Formula, System, Method, Remark, Result
OH-terminated a-MoO3 (4.1 OH/nm²) as a model for molybdenum native oxide, "reaction O-H* + MoO2Cl2 → O-MoOCl2(OH)*, 1.46 nm² cell, gas at 10 Pa", transition-state theory on r2SCAN+rVV10, "this method missed its lab check on sticking probabilities; an approximate top, which may be no true saddle; one patch of a glass that a learned potential made; with estimated vibrations", log10 of the prefactor of the reaction from the adsorbed state in s⁻¹ (250 °C) 12.5; log10 of the rate constant of the reaction from the adsorbed state in s⁻¹ (250 °C) 7.8
bare TiN(100), "reaction MoO2Br2 → MoO2Br* + Br* at a full inhibitor layer of butanethiol (bound by BuSH → C4H9S* + ½ H2; 5.6 per nm²), less one molecule per cell,, 1.78 nm² cell, gas at 10 Pa", transition-state theory on r2SCAN+rVV10, "not checked against measurements; from a constrained structure, not a true saddle; its electronic state is in doubt; the inhibitors move aside, over an unknown barrier; the reference layer relaxed to a lower form; the top may be a constrained point on the way into the layer; with estimated vibrations", log10 of the prefactor of the reaction from the adsorbed state in s⁻¹ (400 °C) 12.2; log10 of the rate constant of the reaction from the adsorbed state in s⁻¹ (400 °C) 8.0
clean copper (111) surface, "reaction Hf(OtBu)4 → C16H35HfO4* + H* (by C-H scission; Hf(OtBu)4 = tetrakis(tert-butoxo)hafnium) at a full inhibitor layer of aniline (bound by aniline → C6H6N* + ½ H2; 5.4 per nm²), 1.48 nm² cell, gas at 10 Pa", transition-state theory on r2SCAN+rVV10, "not checked against measurements; a surface atom is drawn up, over an unknown barrier; from a constrained structure, not a true saddle; with estimated vibrations", log10 of the prefactor of the reaction from the adsorbed state in s⁻¹ (250 °C) 11.6; log10 of the rate constant of the reaction from the adsorbed state in s⁻¹ (250 °C) -21.6
clean tungsten (110) surface, "reaction MoCl5 → MoCl4* + Cl* at a full inhibitor layer of HCOOH (bound by HCOOH → CHO2* + ½ H2; 7.4 per nm²), 1.48 nm² cell, gas at 10 Pa", transition-state theory on r2SCAN+rVV10, "not checked against measurements; from a constrained structure, not a true saddle; the inhibitors move aside, over an unknown barrier; the top may be a constrained point on the way into the layer; with estimated vibrations", log10 of the prefactor of the reaction from the adsorbed state in s⁻¹ (400 °C) 13.2; log10 of the rate constant of the reaction from the adsorbed state in s⁻¹ (400 °C) 4.4
clean molybdenum (110) surface, "reaction [O]* + MoO2Cl2 → Cl* + [O]MoO2Cl* at a full inhibitor layer of pivalic acid (bound by tBuCOOH → C5H9O* + O* + ½ H2; 2.6 per nm²), 1.54 nm² cell, gas at 10 Pa", transition-state theory on r2SCAN+rVV10, "not checked against measurements; from a constrained structure, not a true saddle; the top may be a constrained point on the way into the layer; with estimated vibrations", log10 of the prefactor of the reaction from the adsorbed state in s⁻¹ (400 °C) 12.2; log10 of the rate constant of the reaction from the adsorbed state in s⁻¹ (400 °C) 10.6
a-SiO2 with a surface OH coverage of 4.1 per nm², "reaction O-[C3H9Si]* + RuCp2 → O-Ru(C5H5)* + [C3H9Si]C5H5 (RuCp2 = bis(cyclopentadienyl)ruthenium) at a full inhibitor layer of (dimethylamino)trimethylsilane (bound by SiMe3(NMe2) + H* → SiC3H9* + C2H7N; 2.8 per nm²), less one molecule per cell,, 1.45 nm² cell, gas at 10 Pa", transition-state theory on r2SCAN+rVV10, not checked against measurements; a higher saddle may lie on the way; an unconfirmed saddle; one patch of a glass that a learned potential made; the slab has a lower form; with estimated vibrations, log10 of the prefactor of the reaction from the adsorbed state in s⁻¹ (250 °C) 11.6; log10 of the rate constant of the reaction from the adsorbed state in s⁻¹ (250 °C) -26.0
β-Si3N4(0001) covered with Cl (6.0 nm⁻²) and NH (6.0 nm⁻²), "reaction aniline → NHPh* + H* (by N-H scission, opening one of the surface's Si-N bonds), 1.50 nm² cell, gas at 10 Pa", transition-state theory on r2SCAN+rVV10, this method missed its lab check on sticking probabilities; a higher saddle may lie on the way; with estimated vibrations, log10 of the prefactor of the reaction from the adsorbed state in s⁻¹ (250 °C) 10.6; log10 of the rate constant of the reaction from the adsorbed state in s⁻¹ (250 °C) -15.6
clean ruthenium (0001) surface, "reaction [C4H7O]* + Ru(dmbd)(CO)3 → [C4H7O]Ru(dmbd)(CO)2* + CO (Ru(dmbd)(CO)3 = tricarbonyl(2,3-dimethylbutadiene)ruthenium) at a full inhibitor layer of butanal (bound by butanal → C4H7O* + ½ H2; 3.8 per nm²), 1.57 nm² cell, gas at 10 Pa", transition-state theory on r2SCAN+rVV10, "not checked against measurements; from a constrained structure, not a true saddle; the constraint may raise the top; the products lie above the transition state; with estimated vibrations", log10 of the prefactor of the reaction from the adsorbed state in s⁻¹ (250 °C) 11.7; log10 of the rate constant of the reaction from the adsorbed state in s⁻¹ (250 °C) -10.7
a-Al2O3 with a surface OH coverage of 7.2 per nm², "reaction AlMe3 → AlMe2* + Me* (AlMe3 = trimethylaluminium) at a full inhibitor layer of acetic acid (bound by AcOH + OH* → C2H3O2* + H2O; 5.4 per nm²), less one molecule per cell,, 1.11 nm² cell, gas at 10 Pa", transition-state theory on r2SCAN+rVV10, "not checked against measurements; from a constrained structure, not a true saddle; one patch of a glass that a learned potential made; the reference layer relaxed to a lower form; the slab has a lower form; with estimated vibrations", log10 of the prefactor of the reaction from the adsorbed state in s⁻¹ (250 °C) 12.6; log10 of the rate constant of the reaction from the adsorbed state in s⁻¹ (250 °C) -12.0
"hydroxylated (-111) surface of monoclinic ZrO2, with 4.5 bridging OH groups per nm²", "reaction O-H* + RuCpEt(CO)2 → O-Ru(C5H5)(CO)2* + C2H6 (RuCpEt(CO)2 = dicarbonyl(cyclopentadienyl)(ethyl)ruthenium), 1.33 nm² cell, gas at 10 Pa", transition-state theory on r2SCAN+rVV10, this method missed its lab check on sticking probabilities; the saddle may be that of another motion; with estimated vibrations, log10 of the prefactor of the reaction from the adsorbed state in s⁻¹ (250 °C) 13.9; log10 of the rate constant of the reaction from the adsorbed state in s⁻¹ (250 °C) -3.2
a-TiO2 with a surface OH coverage of 4.1 per nm², "reaction MoO2Cl2 → MoO2Cl* + Cl*, 1.46 nm² cell, gas at 10 Pa", transition-state theory on r2SCAN+rVV10, this method missed its lab check on sticking probabilities; one patch of a glass that a learned potential made; with estimated vibrations, log10 of the prefactor of the reaction from the adsorbed state in s⁻¹ (250 °C) 13.5; log10 of the rate constant of the reaction from the adsorbed state in s⁻¹ (250 °C) 10.8
a-Ta2O5 with a surface OH coverage of 4.7 per nm², "reaction [C2H5O]* + Ru(tmm)(CO)3 → [C2H5O]Ru(tmm)(CO)2* + CO (Ru(tmm)(CO)3 = tricarbonyl(trimethylenemethane)ruthenium) at a full inhibitor layer of ethanol (bound by EtOH + OH* → C2H5O* + H2O; 4.7 per nm²), less one molecule per cell,, 1.27 nm² cell, gas at 10 Pa", transition-state theory on r2SCAN+rVV10, not checked against measurements; an unconfirmed saddle; one patch of a glass that a learned potential made; the slab has a lower form; with estimated vibrations, log10 of the prefactor of the reaction from the adsorbed state in s⁻¹ (250 °C) 12.2; log10 of the rate constant of the reaction from the adsorbed state in s⁻¹ (250 °C) -5.0
a-HfO2 with a surface OH coverage of 6.7 per nm², "reaction Ru(tmm)(CO)3 → Ru(tmm)(CO)2* + CO (Ru(tmm)(CO)3 = tricarbonyl(trimethylenemethane)ruthenium) at a full inhibitor layer of acetic acid (bound by AcOH + OH* → C2H3O2* + H2O; 6.7 per nm²), 1.19 nm² cell, gas at 10 Pa", transition-state theory on r2SCAN+rVV10, "not checked against measurements; a structure isn't fully relaxed; a surface atom is drawn up, over an unknown barrier; from a constrained structure, not a true saddle; one patch of a glass that a learned potential made; other bonds change too; with estimated vibrations", log10 of the prefactor of the reaction from the adsorbed state in s⁻¹ (250 °C) 13.2; log10 of the rate constant of the reaction from the adsorbed state in s⁻¹ (250 °C) -31.2
clean platinum (111) surface, "reaction HfCp2Me2 → Hf(C5H5)Me2* + C5H5* (HfCp2Me2 = bis(cyclopentadienyl)dimethylhafnium), 1.07 nm² cell, gas at 10 Pa", transition-state theory on r2SCAN+rVV10, "this method missed its lab check on sticking probabilities; a higher saddle may lie on the way; a lower, reacted state exists; its electronic state is in doubt", log10 of the prefactor of the reaction from the adsorbed state in s⁻¹ (250 °C) 12.6; log10 of the rate constant of the reaction from the adsorbed state in s⁻¹ (250 °C) 12.2
Cu2O(100) with 5.6×10¹⁴ cm⁻² bridging OH (copper native oxide model), "reaction HfCp2Cl2 → Hf(C5H5)2Cl* + Cl* (HfCp2Cl2 = dichlorobis(cyclopentadienyl)hafnium), 1.43 nm² cell, gas at 10 Pa", transition-state theory on r2SCAN+rVV10, this method missed its lab check on sticking probabilities; with estimated vibrations, log10 of the prefactor of the reaction from the adsorbed state in s⁻¹ (250 °C) 12.8; log10 of the rate constant of the reaction from the adsorbed state in s⁻¹ (250 °C) 10.8
Si0.5Ge0.5(100)-(2×1) slab with one H adsorbed on each atom of the surface dimers, "reaction Si-H* + SiMe3(NMe2) → Si-NMe2* + SiHMe3 (SiMe3(NMe2) = (dimethylamino)trimethylsilane), 1.22 nm² cell, gas at 10 Pa", transition-state theory on r2SCAN+rVV10, this method missed its lab check on sticking probabilities; one random arrangement of the alloy; with estimated vibrations, log10 of the prefactor of the reaction from the adsorbed state in s⁻¹ (250 °C) 11.0; log10 of the rate constant of the reaction from the adsorbed state in s⁻¹ (250 °C) -1.9